First-principles data

We ran OFR2 on ordered Al0.8Ga0.2N (I-4m2) (remark: doubtful) and found that its harmonic mean of the directional hole effective masses is 0.692 m_e. We ran r2SCAN on Ca2SnO4 (Pbam) ((010) biaxial strain, ε = +3%) (remark: doubtful) and found that its harmonic mean of the directional hole effective masses is 2.065 m_e.